{"formula": "IrYZn₄", "sg": "F4̄3m", "xc": "DFT-HSE06", "calculated largest eigenvalue gap in the neighborhood of the Fermi level [eV]": 1.011, "calculated E_LUMO − E_HOMO [eV]": 1.011}
{"formula": "Au₂CaMg", "sg": "R3̄m", "xc": "PBEsol+D3(BJ)", "remark": "doubtful: it includes the strain energy of another functional's geometry", "enthalpy of formation [eV per atom]": -0.61}
{"formula": "Br₄I₂Rb₂Te", "sg": "C2/m", "xc": "DFT-PBEsol", "calculated bandgap [eV]": 1.55}
{"formula": "η-Fe₅Si₃", "case": "Ir_Fe center (8-fold site), 1 in every 20 substituted", "xc": "r2SCAN+rVV10", "remark": "doubtful: it includes the strain energy of another functional's geometry", "energy of substitution [eV]": 0.07}